First-principles data

| Crystal | Symmetry | Theory | Ge–neighbour distance averaged over the 9 closest atoms [Å] |
|---|---|---|---|
| Ca2Mg2SnGe | Imma | r2SCAN meta-GGA | 3.072 |